First-principles data

Compound & System & Functional & Remark & log10 of the backward rate constant (s⁻¹) at 250 °C \\
\hline
TiN(100) (clean surface) & reaction [C6H6N]* + AlHMe2 → Me* + [C6H6N]AlHMe* (AlHMe2 = hydridodimethylaluminium) at a full inhibitor layer of aniline (bound by aniline → C6H6N* + ½ H2; 4.5 per nm²), less one molecule per cell,, supercell area 1.78 nm², p$_{gas}$ = 10 Pa & transition-state theory on optB88-vdW//r²SCAN+rVV10 & not checked against measurements; a lower path may exist; from a constrained structure, not a true saddle; in the adsorbed product the ligand only bridges to the surface; its electronic state is in doubt; the top may be a constrained point on the way into the layer; the top of the way in, as none of the reaction's own was located; with estimated vibrations & 6.4 \\